DFT results

1. cyclo-CH2CH2CH2CH2CH2CH2CHCH adsorbed on Cu(111): detailed balance with unit sticking on rev-vdW-DF2 (remark: this method missed its lab check on binding energies) log10 of the desorption rate constant in s⁻¹ at 200 °C 9.1, log10 of the desorption rate constant in s⁻¹ at 300 °C 10.5, log10 of the desorption rate constant in s⁻¹ at 400 °C 11.4
2. Al(N(CH3)2)2(Me-amd) adsorbed on Al-terminated RuAl(100), Me-amd: N,N'-dimethylacetamidinate: detailed balance with unit sticking on r²SCAN+rVV10//rev-vdW-DF2 (remark: the same calculation in rev-vdW-DF2 missed its lab check on binding energies) log10 of the desorption rate constant in s⁻¹ at 200 °C -7.1, log10 of the desorption rate constant in s⁻¹ at 300 °C -1.7, log10 of the desorption rate constant in s⁻¹ at 400 °C 2.1
3. atomic F adsorbed on Al/Ni-terminated NiAl(110): detailed balance with unit sticking on optB88-vdW//rev-vdW-DF2 (remark: the same calculation in rev-vdW-DF2 missed its lab check on binding energies) log10 of the desorption rate constant in s⁻¹ at 200 °C -37.9, log10 of the desorption rate constant in s⁻¹ at 300 °C -28.8, log10 of the desorption rate constant in s⁻¹ at 400 °C -22.5
4. I2 surface species on an Al3Ta(110) slab with aluminum termination: detailed balance with unit sticking on rev-vdW-DF2 (remark: this method missed its lab check on binding energies; some starts fell apart, so it may be short-lived) log10 of the desorption rate constant in s⁻¹ at 200 °C 0.5, log10 of the desorption rate constant in s⁻¹ at 300 °C 3.0, log10 of the desorption rate constant in s⁻¹ at 400 °C 4.8